DFT results

[PBEsol] Ag₅SbO₄S in P4/nmm, no. 129, on the lattice of Ag5SbO4Se: density of states within about 0.4 eV of the Fermi level = 0.147 states/eV per atom